Formula  Symmetry  System  Method  Remark  Result
single Mg adatom at a close-packed step on vicinal Ta(110)  -  -  transition-state theory on RPBE with PBEsol's prefactor  the same calculation in r2SCAN+rVV10 missed its lab check on barriers  k_terrace per path for hopping (T = 25 °C) 2.1e+10 s⁻¹; k_terrace per path for hopping (T = 100 °C) 5.1e+10 s⁻¹
fluorinated anatase TiO2(001) slab, terminal F density 4.7 nm⁻²  -  etch step *TiF + *O + HF(g) + HF(g) → *TiF-F + *O-H + HF(g) (HF splitting its H-F bond over TiF and O, with a second HF as the proton's relay), 1.28 nm² cell  ωB97M-V//r²SCAN+rVV10  not checked against measurements; a higher saddle may lie on the way; the saddle covers only a later part of the step; the saddle covers only part of the step  ETS − E_intermediate for the reverse step 0.88 eV
tetragonal STO  I4/mcm, #140  nickel substitutional on titanium, charge -2, spin 1, about C4h symmetry, nucleus: Ti with 6 O at 1.82 to 2.05 Å, 3.85 Å from the atom with the most spin, mean of 6 alike  HSE06  hardly checked against measurements for such a metal; some of the distortion may be the host's own  ⁴⁷Ti isotropic hyperfine coupling constant -2.18 MHz; dipolar hyperfine constant T for ⁴⁷Ti (A∥ = a_iso + 2T) -0.32 MHz
Ge:Be (Fd-3m, [Be] = 6.8×10²⁰ cm⁻³, 1.56% of Ge sites)  -  periodic array of neutral dopants, at the undoped r2SCAN lattice, no spin-orbit coupling, conduction band edge taken at L  TASK on r²SCAN geometries  not checked against measurements  Fermi level depth below the valence band maximum (undoped host, rigid-band approximation, same hole concentration) 0.543 eV; D(EF) for rigid bands of the pure host at matched hole density 4.4e+21 per eV per cm³
the reaction Ru(PF3)2* → Ru(PF3)* + PF3* on Ru/Si-terminated CsCl-type RuSi(110) precovered with 14.4 Si per nm²  -  0.97 nm² cell  harmonic transition-state theory on r²SCAN+rVV10//rev-vdW-DF2  the same calculation in rev-vdW-DF2 missed its lab check on clean surfaces' barriers; an adsorbed state may be short-lived; the barrier may be too high, as the path starts above the reactants' lowest state; the surface itself rearranges  log₁₀(k_−1/s⁻¹), reverse step, per site with θ = 1 for each reacting adsorbate, T = 300 °C 2.2
monoclinic hafnia  -  complex of a barium substitutional on hafnium and a tantalum substitutional on hafnium, net spin 0 μB at charge +1 and 1 μB at charge 0  HISS  one charge is never the lowest (negative U); this method missed its lab check  donor level (+/0) above Ev 2.06 eV; donor level (+/0) below Ec 4.52 eV
clean Mo(110) surface  -  band of the antisymmetric deformation of CH3 bonded to three Mo (mixed with the umbrella of CH3 bonded to three Mo; the lower in wavenumber of 2 such; one mode per cell) at the reacting site after the step OMe* → O* + CH3* (earlier: OMe is adsorbed alone), 1.1 nm² cell  rev-vdW-DF2  not checked against measurements; the product may have lower forms  out-of-plane IR intensity per cell 3.6 km/mol
bilayer of a-HfO2 on top of a-InGaZn4O7  -  Hf atom (bonded to 5 O at 2.03 to 2.46 Å and 1 N at 2.08 Å; bonded to the added N; 0.3 Å into the amorphous HfO2 from the interface) at an O vacancy with added N (charge -1; 0.9 Å into the amorphous InGaZn4O7 from the interface) in a stack  r²SCAN ΔSCF on HSE06 geometries  atoms' shifts narrowly missed their lab check; one small model of the interface; the frozen core made Hf's shifts 21% too large in test molecules  XPS binding-energy shift of Hf 4f from the same atom's defect-free value -0.46 eV
densified vitreous SiO2  -  reaction Si-O + HCl → Si-Cl + H-O of one molecule with one Si-O bond, at one 1.64 Å bond picked for a low transition state, with the attacked Si bonded to 4 O, and the leaving O to 2 Si at an angle of 133° to the bond  r²SCAN+rVV10  this method missed its lab check on reaction energies; the glass is a bond-switching model  reaction energy ΔE referenced to the isolated molecule and the bare glass, negative if favorable 0.34 eV
H-passivated 4H-SiC(000-1), one H on each outermost C, after 2.0 HF per nm² have been taken up  -  0.98 nm² cell  r²SCAN+rVV10  a rebuilt layer, which a real surface needn't reach; from a provisional projection; on the hexagonally stacked one of this polytype's two terraces  initial-state average ICOHP of the back bonds to Si left unbroken, for surface C that gains 1 added H neighbours -7.20 eV; final-state average ICOHP of the unbroken back bonds to Si of surface C atoms having 1 added H neighbours -7.37 eV
H2PO4⁻ attack on Si(OH)F2-OH in aqueous solution with Si–O bond cleavage  -  3 further explicit waters, etchant at 1 mol/L, associative path  ωB97M-V/SMD//B3LYP-D4  this method missed its lab check  Gibbs free energy of the product complex relative to the separated reactants at 25 °C 7.7 kJ/mol
amorphous InZnO_x (In/Zn = 5/1)  -  In atom (bonded to 5 O at 2.05 to 2.30 Å), defect-free, quenched sample 3  LAK on r²SCAN geometries  such values missed their lab check, which had only other elements; a learned potential made the glass  ¹¹⁵In quadrupolar coupling constant C_Q -195 MHz
first transition state in the aqueous cleavage of the B-O bond of B(OH)2-OSi(OH)3 (a cluster model of borosilicate glass) by H3PO4  -  6 further explicit waters, etchant at 1 mol/L, associative path; at this point: B-O forms and H transfer  ωB97M-V/SMD//B3LYP-D4  -  B-O Wiberg bond order (bond to the leaving group) 0.88; IAO net charge q(B) of the central atom 0.90 e; leaving-oxygen IAO charge -0.88 e; WBI(B–O, forming) 0.29
aluminum nitride (AlN)  -  osmium substitutional on aluminum, charge +2, spin 1/2, about Cs symmetry, nucleus: Al with 4 N at 1.86 to 1.95 Å, 3.24 Å from the atom with the most spin, mean of 2 alike  DD-PBE0 on HSE06 geometries  the isotropic part lacks core polarization  isotropic component of the aluminum-27 hyperfine interaction 9.34 MHz; ²⁷Al dipolar hyperfine coupling b (A∥ = a_iso + 2b) 1.32 MHz
RuTi  Pm-3m, #221  fluorine at an interstitial site, under 1 bar each of HF and H2, if no compound forms  PBEsol on rescaled r²SCAN geometries  not checked against measurements  base-10 logarithm of the solid solubility of fluorine at 100 °C in atoms per matrix atom -54.0; base-10 logarithm of the solid solubility of fluorine at 400 °C in atoms per matrix atom -31.7; base-10 logarithm of the solid solubility of fluorine at 800 °C in atoms per matrix atom -21.2
the gas-phase protolysis RuF5 + (CH3)3CNH2 → Ru((CH3)3CNH)F4 + HF  -  -  transition-state theory with Eckart tunneling on PW6B95-D3(BJ)//ωB97X-D3(BJ)  the same calculation in ωB97M-V missed its lab check on rates; in ωB97M-V at 300 °C it's limited by collisions, so only an upper bound; needs a change of spin, so may be far slower; overstated, as the saddle lies below the reactants  log10 of the high-pressure-limit rate constant (cm³ molecule⁻¹ s⁻¹) at 100 °C on the quartet surface -9.5; log10 of the high-pressure-limit rate constant (cm³ molecule⁻¹ s⁻¹) at 200 °C on the quartet surface -9.5; log10 of the high-pressure-limit rate constant (cm³ molecule⁻¹ s⁻¹) at 300 °C on the quartet surface -9.4; log10 of the high-pressure-limit rate constant (cm³ molecule⁻¹ s⁻¹) at 400 °C on the quartet surface -9.4
O vacancy with added 2 H near the interface of SiO2 on relaxed Si0.25Ge0.75(001)  -  0.0 Å into the amorphous SiO2 from interface 1  HSE06  one site in one model; shallow levels aren't counted  stable charge state across the Si0.25Ge0.75 band gap 0.00 e
Al2O3-on-Al0.25Ga0.75N heterostructure with (0001) substrate orientation  -  Al atom (bonded to 3 N at 1.85 to 1.88 Å; 2.0 Å from the defect's centre; 3.4 Å into the Al0.25Ga0.75N from the interface at the Ga face (0001) of Al0.25Ga0.75N) at an N vacancy (charge +1; 4.0 Å into the Al0.25Ga0.75N from the interface at the Ga face (0001) of Al0.25Ga0.75N) in a stack  r²SCAN ΔSCF on HSE06 geometries  atoms' shifts narrowly missed their lab check; one small model of the interface; the glass has partly ordered; the frozen core made Al's shifts 12% off in test molecules  XPS binding-energy shift of Al 2p from the same atom's defect-free value 0.67 eV
the gas-phase ligand exchange GeH3Cl + BH3 → GeH4 + BH2Cl  -  -  ωB97M-V//ωB97X-D3(BJ)  -  Eckart transmission coefficient for the highest-energy transition state at 100 °C 1.1; Eckart transmission coefficient for the highest-energy transition state at 200 °C 1; Eckart transmission coefficient for the highest-energy transition state at 300 °C 1; Eckart transmission coefficient for the highest-energy transition state at 400 °C 1
wurtzite-structure GaN containing 25 at.% beryllium and 25 at.% zirconium relative to total cations  -  stress-free, one quasi-random Ga24Be12Zr12N48 cell, uniform polarization reversal through the layered hexagonal structure  r²SCAN+rVV10  -  average anion displacement during polarization switching, measured against the cations 1.038 Å; path-averaged Z* per anion -2.92 e
gallium(III) arsenide (GaAs)  -  rhodium substitutional on gallium, net spin 2 μB at charge 0 and 3 μB at charge -1  HSE06  the spin is unsure; the carrier changes its orbital on the way; from an extrapolated curve; such barriers missed their lab check, and real ones can be far lower  classical barrier for hole capture at charge state -1 (configuration-coordinate diagram) 0.48 eV
isolated slab with 8 metal-atom layers built from bulk P42/nmc Hf0.5Zr0.5O2 in the (100) orientation  -  indexed on a 3.6 × 3.6 × 5.2 Å cell, Hf and Zr in alternate planes, with 3 HF taken up on each face per 37 Å² cell  r²SCAN+rVV10  not checked against measurements; it may have no barrier to the lower form; sensitive to the arrangement of H; only metastable  effective coordination number in cation layer 7, counted from the surface with the higher vacuum level 6.8; effective coordination number in cation layer 8, counted from the surface with the higher vacuum level 6.3
rhodium silicide (RhSi)  P213, #198  B20 structure, in shear on (001) along [010], other stresses relaxed  RPBE  -  shear force per unit deformed area at 15.8% shear strain 9.87 GPa; shear force per unit deformed area at 16.6% shear strain 9.69 GPa; shear force per unit deformed area at 17.5% shear strain 9.25 GPa
gas-phase dissociative ionization e⁻ + Nb(O)Et3 → Nb(O)Et2 + C2H5⁺ + 2 e⁻  -  -  PBE0-D3(BJ)//ωB97X-D3(BJ)  not checked against measurements  0 K thermochemical limit for the reaction 10.75 eV
non-crystalline Ga2O3  -  O atom (bonded to 3 Ga; 2.65 Å from the defect) at an O vacancy holding one H (charge +1; as H on metal; the missing O was bonded to 3 Ga; nearest metals Ga at 1.9 Å, Ga at 2.2 Å, Ga at 2.6 Å, Ga at 2.7 Å and Ga at 2.9 Å)  r2SCAN  such values missed their lab check; a learned potential made the glass  nuclear quadrupole coupling constant C_Q of ¹⁷O 5.19 MHz; quadrupole asymmetry parameter η 0.39
single Pd adatom at a B-type step on Pd(111)  -  -  transition-state theory on PBEsol  the same calculation in r2SCAN+rVV10 missed its lab check on barriers; the program warned about an electronic state  k_terrace per path for hopping (T = 25 °C) 1.6e+10 s⁻¹; k_terrace per path for hopping (T = 100 °C) 4.1e+10 s⁻¹
amorphous SiO2 between Mo(110) electrodes with 1.8 more O per nm²  -  added Mg atom (bonded to 3 O at 1.84 to 1.99 Å; 3.2 Å into the amorphous SiO2 from the electrode's outer plane) at Mg on Si's site (3.2 Å into the amorphous SiO2 from the electrode's outer plane) in a stack  r²SCAN ΔSCF  atoms' shifts narrowly missed their lab check; one small model of the interface; the stack has a lower, rebuilt form; includes a wider rearrangement of the stack; the oxide's binding energies are probably too high  Fermi-level-referenced Mg 2p binding energy (calibrated with one measured line) 50.72 eV
lone W adatom at a square-microfaceted A step on Ag(111)  -  -  PBEsol  the same calculation in r2SCAN+rVV10 missed its lab check on metal adatoms; the adatom is metastable, as it's lower once it enters or rearranges the surface  adatom adsorption energy at the lower step edge, referenced to the isolated atom (negative if bound) -3.836 eV
amorphous In-Ga-Zn oxide (In:Ga:Zn = 1:3:2)  -  O atom (bonded to 1 In, 1 Ga and 2 Zn at 1.86 to 2.24 Å), defect-free, quenched sample 6  r²SCAN with semicore states  such values missed their lab check; a learned potential made the glass  nuclear quadrupole coupling constant C_Q of ¹⁷O 2.28 MHz
bare β-Si3N4 (0001) surface  -  Cl atom (in Cl2HSi; bonded to Si, and to Si of the surface) of reacted SiHCl3 (split into Cl2HSi (on N and Si) and Cl (on Si)), coverage 0.67 per nm²  HSE06 ΔSCF on r²SCAN+rVV10 geometries  its lab check passed, but had no case like this; the surface is metastable, as it has a lower form; other products may be lower  EB(Cl 2p3/2) (adsorbate-free surface E_vac = 0, calibrated to one experimental line) 206.49 eV
SiO2 film on Si3N4  -  N atom (bonded to 3 Si at 1.72 to 1.74 Å; 2.5 Å from the defect's centre; 3.2 Å into the amorphous Si3N4 from the interface) at an N dangling bond (backed by two Si) with Se in place of the N (charge 0; 5.6 Å into the amorphous Si3N4 from the interface) in a stack  HSE06 ΔSCF  atoms' shifts narrowly missed their lab check; one small model of the interface  N 1s BE shift (reference: mean peak position inside the amorphous Si3N4, defect absent) -0.50 eV
amorphous GaZnO_x (Ga/Zn = 1/5)  -  O atom (bonded to 1 Ga and 3 Zn; 3.21 Å from the defect) at an O vacancy holding two H (charge 0; as two H on metals; the missing O was bonded to 1 Ga and 3 Zn; nearest metals Ga at 1.6 Å, Zn at 2.1 Å, Zn at 2.2 Å, Zn at 3.0 Å and Zn at 3.5 Å)  HSE06 on r²SCAN geometries  such values missed their lab check; a learned potential made the glass; includes a lasting rearrangement of the glass  nuclear quadrupole coupling constant C_Q of ¹⁷O 2.97 MHz